Calculated properties

Calculations on interstitial C at the Σ7 (321)[-111] symmetric tilt grain boundary in CsCl-type NiAl (solute coverage of 3.26 nm⁻²) with PBEsol + Landauer transport (remark: the same calculation in r2SCAN missed its lab check on pure metals' clean boundaries; may not be converged) yield a solute-induced increase in specific grain boundary resistance of 0.109 fΩ m², an area-specific resistance of 0.818 fΩ m², an average reflection probability R of 46.2 % and a G/A (Landauer) of 0.5649 ×10¹⁵ S/m².